| Formula | Symmetry | System | Functional | Remark | Energy relative to the Cmm2 ordering with 60% unlike pairs [meV per atom] |
|---|---|---|---|---|---|
| GeZr2SiO8 | #65 | Cmm2 ordering, 80% unlike pairs | AM05 | doubtful: it includes the strain energy of another functional's geometry | 9.280 |